* Y5IrIn2 (Pnma), 193Ir Mössbauer spectrum: r2SCAN iridium isomer shift referenced to metallic iridium 2.76 mm/s
* Mg2FeIrO6 (R3), 193Ir Mössbauer effect: r2SCAN iridium isomer shift referenced to metallic iridium -0.21 mm/s
* FeIrCuGa (F-43m), 193Ir Mössbauer effect: r2SCAN iridium isomer shift referenced to metallic iridium 0.32 mm/s, Ir Mössbauer ΔE_Q 0.00 mm/s
* FeRh6Ir (P4/mmm), 193Ir Mössbauer effect: r2SCAN iridium isomer shift referenced to metallic iridium 0.78 mm/s
* Sc3IrGa5 (Amm2), 193Ir Mössbauer effect: r2SCAN iridium isomer shift referenced to metallic iridium 0.03 mm/s
* CaV2Ir2 (I4/mmm), 193Ir Mössbauer effect: r2SCAN iridium isomer shift referenced to metallic iridium 2.94 mm/s
* Hf3Ir2In3 (P-62m), 193Ir Mössbauer effect: r2SCAN iridium isomer shift referenced to metallic iridium 1.54 mm/s
* TiIrSi (P-62m), 193Ir Mössbauer effect: r2SCAN iridium isomer shift referenced to metallic iridium 0.44 mm/s
* BaSrIrO4 (I4mm), 193Ir Mössbauer effect: r2SCAN iridium isomer shift referenced to metallic iridium -1.31 mm/s
* Ca3Ir2Ga2 (Pbcm), 193Ir Mössbauer spectrum: r2SCAN iridium isomer shift referenced to metallic iridium 1.02 mm/s
* MgCoIrSn (F-43m), 193Ir Mössbauer effect: r2SCAN iridium isomer shift referenced to metallic iridium -0.27 mm/s
* VRuIrZn (F-43m), 193Ir Mössbauer effect: r2SCAN iridium isomer shift referenced to metallic iridium 0.37 mm/s, Ir Mössbauer ΔE_Q 0.00 mm/s
* Co2IrSi (F-43m), 193Ir Mössbauer effect: r2SCAN iridium isomer shift referenced to metallic iridium 0.41 mm/s
* Mg2IrPt (P4/mmm), 193Ir Mössbauer effect: r2SCAN iridium isomer shift referenced to metallic iridium -0.46 mm/s
* La6NiIr2 (P2_1/c), 193Ir Mössbauer effect: r2SCAN iridium isomer shift referenced to metallic iridium 3.08 mm/s
* La4IrGe2 (C2/m), 193Ir Mössbauer effect: r2SCAN iridium isomer shift referenced to metallic iridium 3.34 mm/s
* Sr2IrAl3 (P63/mmc), 193Ir Mössbauer spectrum: r2SCAN iridium isomer shift referenced to metallic iridium 0.31 mm/s
* Ni3IrGe4 (Pm), 193Ir Mössbauer effect: r2SCAN iridium isomer shift referenced to metallic iridium -0.30 mm/s
* TaNiIr (C2/m), 193Ir Mössbauer spectrum: r2SCAN iridium isomer shift referenced to metallic iridium 1.37 mm/s
* Mg4Ir (I4/m), 193Ir Mössbauer effect: r2SCAN iridium isomer shift referenced to metallic iridium 0.17 mm/s
* Ca4IrPt (C2/c), 193Ir Mössbauer effect: r2SCAN iridium isomer shift referenced to metallic iridium 1.69 mm/s
* HfIrGa2 (Cmcm), 193Ir Mössbauer effect: r2SCAN iridium isomer shift referenced to metallic iridium 0.39 mm/s
* Sc2IrPd3Sn4 (P-4m2), 193Ir Mössbauer effect: r2SCAN iridium isomer shift referenced to metallic iridium -0.61 mm/s
* IrPd2Zn3Ga3 (P-62m), 193Ir Mössbauer effect: r2SCAN iridium isomer shift referenced to metallic iridium -0.13 mm/s
* Y6Rh5Ir (Cmmm), 193Ir Mössbauer effect: r2SCAN iridium isomer shift referenced to metallic iridium 1.81 mm/s
* Rh4IrPt5 (P-1), 193Ir Mössbauer effect: r2SCAN iridium isomer shift referenced to metallic iridium 0.11 mm/s
* Ni3Ir (Pnma), 193Ir Mössbauer effect: r2SCAN iridium isomer shift referenced to metallic iridium 1.03 mm/s
* V2IrPt5 (Amm2), 193Ir Mössbauer spectrum: r2SCAN iridium isomer shift referenced to metallic iridium 0.13 mm/s
* Mg2Ir3Si (R-3m), 193Ir Mössbauer spectrum: r2SCAN iridium isomer shift referenced to metallic iridium 0.41 mm/s
* IrAgZn2 (Fm-3m), 193Ir Mössbauer effect: r2SCAN iridium isomer shift referenced to metallic iridium -0.55 mm/s, Ir Mössbauer ΔE_Q 0.00 mm/s
* Ir4Zn2GaGe (P4/mmm), 193Ir Mössbauer spectrum: r2SCAN iridium isomer shift referenced to metallic iridium -1.31 mm/s
* Rb2IrBr2F4 (I4/mmm), 193Ir Mössbauer effect: r2SCAN iridium isomer shift referenced to metallic iridium -1.19 mm/s